| Formula | Case | Method | Remark | Energy of the transition state with respect to the neutral dangling bond plus free HF [eV] |
|---|---|---|---|---|
| a Si dangling bond (backed by three N) near the interface of Si3N4 on the polar faces of GaN | 5.1 Å into the amorphous Si3N4 from interface 2, the N face, (000-1), of GaN against Si3N4, total charge 0, reaction: Si• + HF → Si-F + H | LC-ωPBE | one path at one site in one model; a higher saddle may be missing; more than one step, with one saddle converged; not checked against measurements | 0.30 |